gaseous LaCp2Br, name: bromobis(cyclopentadienyl)lanthanum by ωB97X-D3(BJ) => zero-point vibrational energy 4.600 eV
gaseous SnF(hmds)⁻, doublet, anion of: (bis(trimethylsilyl)amido)fluorotin by ωB97X-D3(BJ) => zero-point vibrational energy 6.272 eV